Calculated properties

the 3C-SiC(100)–RhSb interface was studied in r2SCAN with HSE06 band edges (remark: this method failed its lab check), where its n-type Schottky barrier height equals 0.73 eV and its p-type Schottky barrier height equals 1.50 eV.